Simulation summary

Hg in Al4Ga29In3N36
functional: HSE06 momentum matrix elements and transition energies
radiative capture coefficient for electrons: 0.487 10⁻¹³ cm³/s

Cd in Al12Ga24N36
functional: HSE06 momentum matrix elements and transition energies
radiative capture coefficient for electrons: 0.771 10⁻¹³ cm³/s

Na paired with S in Al30In6N36
functional: HSE06 momentum matrix elements and transition energies
radiative capture coefficient for electrons: 0.147 10⁻¹³ cm³/s

Sr in Al26Ga10N36
functional: HSE06 momentum matrix elements and transition energies
radiative capture coefficient for electrons: 0.124 10⁻¹³ cm³/s